Calculated properties

The reaction [CH3O3S]* + HfCl4 → Cl* + [CH3O3S]HfCl3 at a full inhibitor layer of methanesulfonic acid (bound by MeSO3H + NH2* → CH3SO3* + NH3; 3.4 per nm²), less one molecule per cell, on NH₂/NH-terminated amorphous Si₃N₄ (4.3 NH₂/nm², 4.3 NH/nm²) (cell footprint 1.16 nm²) was studied in ωB97M-V//r2SCAN+rVV10 (remark: not checked against measurements; its edge-sharing tetrahedra may be unusually reactive; one patch of a glass that a learned potential made; the slab has a lower form), where its transition-state energy relative to the separated reactants equals 0.60 eV, its activation energy from the adsorbed state equals 1.92 eV, its adsorbed-product state energy with respect to the isolated reactants equals 0.19 eV and its reaction energy from the separated reactants to the separated products equals 0.51 eV.
Within ωB97M-V//r2SCAN+rVV10, the reaction [C5H15N2Si]* + Ru(tmm)(CO)3 → [C5H15N2Si]Ru(tmm)(CO)2* + CO (Ru(tmm)(CO)3 = tricarbonyl(trimethylenemethane)ruthenium) at a full inhibitor layer of tris(dimethylamino)(methyl)silane (bound by SiMe(NMe2)3 + H* → SiC5H15N2* + C2H7N; 1.4 per nm²), less one molecule per cell, on amorphous SiO₂ surface bearing 4.1 OH groups per nm² (cell footprint 1.45 nm²) (remark: not checked against measurements; an unconfirmed saddle; one patch of a glass that a learned potential made; the slab has a lower form) is found to have a transition-state energy relative to the separated reactants of 1.67 eV and an activation energy from the adsorbed state of 2.52 eV.
Within ωB97M-V//r2SCAN+rVV10, the reaction O-H* + HfI4 → O-HfI3* + HI at a full inhibitor layer of butylphosphonic acid (bound by BuPO3H2 + OH* → PC4H10O3* + H2O; 3.3 per nm²) on amorphous HfO₂ surface bearing 6.7 OH groups per nm² (cell footprint 1.19 nm²) (remark: not checked against measurements; from a constrained structure, not a true saddle; one patch of a glass that a learned potential made; the true top may be higher) is found to have a transition-state energy relative to the separated reactants of 0.34 eV, an activation energy from the adsorbed state of 1.08 eV and an inhibitor-induced shift in transition-state energy (inhibited minus uninhibited surface, each at its best site) of 2.60 eV.
Within rev-vdW-DF2//r2SCAN+rVV10, the reaction [C6H17N2Si]* + Ta(NMe2)5 → NMe2* + [C6H17N2Si]Ta(NMe2)4* (Ta(NMe2)5 = pentakis(dimethylamido)tantalum) at a full inhibitor layer of bis(dimethylamino)dimethylsilane (bound by SiMe2(NMe2)2 → SiC6H17N2* + ½ H2; 1.9 per nm²), less one molecule per cell, on clean Ru(0001) (cell footprint 1.57 nm²) (remark: not checked against measurements; a structure isn't fully relaxed; from a constrained structure, not a true saddle) is found to have a transition-state energy relative to the separated reactants of 2.15 eV and an activation energy from the adsorbed state of 3.18 eV.